[r2SCAN+rVV10] orthorhombic SnZrS3 (space group Pnma), (101) surface plane: surface energy γ = 0.28 J m-2
[DFT-r2SCAN] monoclinic Bi3O5 (space group C2/m), (100) surface plane (remark: perhaps lowered by a distortion): surface energy γ = 0.37 J m-2
[DFT-r2SCAN] orthorhombic Co6FeMn (space group Amm2), (001) surface plane: surface energy γ = 2.41 J m-2
[DFT-PBEsol] GaCr2C MAX phase (space group P6_3/mmc), (10-10) surface plane: surface energy γ = 2.00 J m-2
[DFT-r2SCAN] orthorhombic Ga2BaB2O7 (space group Cmcm), (112) surface plane: surface energy γ = 0.99 J m-2
[DFT-r2SCAN] trigonal Al2InF9 (space group P-3c1), (11-20) surface plane: surface energy γ = 0.97 J m-2
[DFT-r2SCAN] tetragonal Al3Co4Ti (space group I4/mmm), (116) surface plane: surface energy γ = 2.65 J m-2
[r2SCAN+rVV10] orthorhombic Zn2Ni4Y3 (space group Amm2), (011) surface plane, non-spin-polarized: surface energy γ = 1.64 J m-2